First-principles data

[MACE-MPA-0 (machine-learned potential)] MoCu₂Ni (P4/mmm) (remark: doubtful: it relaxed to a cell whose proportions differ from the given one's by over 8%): softest optical mode frequency at q = 0 (negative if unstable) = 29.71 cm^-1
[TM] Li3TaSSe3 (R3m): calculated min. direct gap = 3.153 eV